Simulation summary

formula & space group & functional & bulk elastic modulus [GPa] \\
\hline
Ge$_4$La$_3$Rh$_2$ & C2/m & r2SCAN & 87 \\